| crystal | symmetry | theory | remark | highest optical phonon frequency at Γ [1/cm] |
|---|---|---|---|---|
| AlHg2AgO4 | I-42m, tetragonal | PET-OMat-S (machine-learned potential) | without LO-TO splitting | 659 |